DFT results

With r2SCAN+rVV10, we obtain for Al/F co-substituted polar orthorhombic ZrO₂, Al at 3.12% of the cation sublattice and F at 1.56% of the anion sublattice (at zero stress, single quasirandom Zr₃₁AlO₆₃F supercell without domain walls, tensor axes: 1 long axis, 3 along P (P = 0 in fluorite)) (remark: not checked against measurements) a piezoelectric tensor component e33 of -1.65 C/m², a piezoelectric tensor component e31 of -1.89 C/m², a piezoelectric tensor component e32 of -1.96 C/m², a piezoelectric tensor component e15 of -0.32 C/m² and a piezoelectric tensor component e24 of 0.71 C/m².
Calculations on Si-substituted wurtzite AlN (cation-site fraction 6.25%) with compensating cation vacancies (cation-site fraction 2.08%) (fully relaxed, single Al₄₄Si₃N₄₈ SQS, single domain) with DFT-HSE06 (remark: not checked against measurements) yield a piezoelectric tensor component e33 of 1.53 C/m², a piezoelectric tensor component e31 of -0.58 C/m², a piezoelectric tensor component e15 of -0.33 C/m² and an effective e31 of a clamped film of -1.02 C/m².
Calculations on charge-compensated wurtzite GaN with 4.17% of the cation sites and 4.17% of the N sites vacant (Ga₄₆N₄₆ supercell, zero stress, monodomain) with DFT-r2SCAN (remark: not checked against measurements) yield a piezoelectric tensor component e33 of 0.53 C/m², a piezoelectric tensor component e31 of -0.67 C/m², a piezoelectric tensor component e15 of -0.27 C/m² and an effective e31 of a clamped film of -0.80 C/m².
Calculations on the polar Pca2₁ phase of Hf₀.₅Zr₀.₅O₂ with 12.5 cat.% Ce ((001) thin film under -2% epitaxial strain, equal biaxial, one Hf₁₄Zr₁₄Ce₄O₆₄ SQS supercell, single-domain, Cartesian 1 along the longest lattice vector of the polar cell, 3 along +P with fluorite as the zero of polarization) with r2SCAN+rVV10 (remark: not checked against measurements) yield a piezoelectric tensor component e33 of -0.97 C/m², a piezoelectric tensor component e31 of -0.67 C/m², a piezoelectric tensor component e32 of -1.57 C/m², a piezoelectric tensor component e15 of 0.04 C/m² and a piezoelectric tensor component e24 of 0.80 C/m².
With r2SCAN+rVV10, we obtain for polar orthorhombic (Pca21) Hf0.5Zr0.5O2 with Ce on 6.25% of the cation sites ((111) film at -3% biaxial strain, one quasi-random Hf15Zr15Ce2O64 cell, single domain, axis 1 the long one and 3 along the polarization as counted from fluorite) (remark: not checked against measurements) a piezoelectric tensor component e33 of -2.42 C/m², a piezoelectric tensor component e31 of -1.16 C/m², a piezoelectric tensor component e32 of -1.93 C/m², a piezoelectric tensor component e15 of -0.07 C/m² and a piezoelectric tensor component e24 of 0.81 C/m².
With r2SCAN+rVV10, we obtain for wurtzite Ga0.75Sc0.25N with Gd on 12.5% of the cation sites (stress-free, one quasi-random Ga30Sc12Gd6N48 cell, single domain) (remark: not checked against measurements) a piezoelectric tensor component e33 of 2.11 C/m², a piezoelectric tensor component e31 of -0.62 C/m², a piezoelectric tensor component e15 of -0.27 C/m² and an effective e31 of a clamped film of -1.86 C/m².
Calculations on the polar Pca2₁ phase of ZrO₂ with 25 cat.% Ti (at zero stress, single quasirandom Zr₂₄Ti₈O₆₄ supercell without domain walls, tensor axes: 1 long axis, 3 along P (P = 0 in fluorite)) with r2SCAN+rVV10 (remark: not checked against measurements; functionals disagree widely) yield a piezoelectric tensor component e33 of -4.01 C/m².
With DFT-r2SCAN, we obtain for wurtzite Al₀.₆₇Sc₀.₃₃N co-doped with Ca (8.33% of cation sites) and Si (8.33% of cation sites) (fully relaxed, single Al₂₄Sc₁₆Si₄Ca₄N₄₈ SQS, single domain) (remark: not checked against measurements) a piezoelectric tensor component e33 of 2.28 C/m², a piezoelectric tensor component e31 of -0.61 C/m², a piezoelectric tensor component e15 of -0.25 C/m² and an effective e31 of a clamped film of -2.04 C/m².
Calculations on wurtzite Al₀.₆₇Sc₀.₃₃N with 8.33% La on the cation sublattice ((0001) film, ε_xx = ε_yy = -2%, single SQS cell (Al₂₈Sc₁₆La₄N₄₈), single ferroelectric domain) with DFT-r2SCAN (remark: not checked against measurements) yield a piezoelectric tensor component e33 of 1.86 C/m², a piezoelectric tensor component e31 of -0.65 C/m², a piezoelectric tensor component e15 of -0.58 C/m² and an effective e31 of a clamped film of -1.56 C/m².
With DFT-PBEsol, we obtain for wurtzite AlN co-doped with Ca (8.33% of cation sites) and Ti (8.33% of cation sites) ((0001) film, ε_xx = ε_yy = +2%, single SQS cell (Al₄₀Ca₄Ti₄N₄₈), single ferroelectric domain) (remark: not checked against measurements) a piezoelectric tensor component e33 of 2.34 C/m², a piezoelectric tensor component e31 of -0.50 C/m², a piezoelectric tensor component e15 of -0.20 C/m² and an effective e31 of a clamped film of -1.70 C/m².
With DFT-PBEsol, we obtain for wurtzite AlN co-doped with Mg (8.33% of cation sites) and Ti (8.33% of cation sites) ((0001) film, ε_xx = ε_yy = 0%, single SQS cell (Al₄₀Mg₄Ti₄N₄₈), single ferroelectric domain) (remark: not checked against measurements) a piezoelectric tensor component e33 of 1.93 C/m², a piezoelectric tensor component e31 of -0.64 C/m², a piezoelectric tensor component e15 of -0.29 C/m² and an effective e31 of a clamped film of -1.42 C/m².
Calculations on wurtzite AlN with In on 16.7% of the cation sites and Gd on 16.7% of the cation sites (stress-free, one quasi-random Al32In8Gd8N48 cell, single domain) with DFT (LDA) (remark: not checked against measurements) yield a piezoelectric tensor component e33 of 1.62 C/m², a piezoelectric tensor component e31 of -0.66 C/m², a piezoelectric tensor component e15 of -0.45 C/m² and an effective e31 of a clamped film of -1.34 C/m².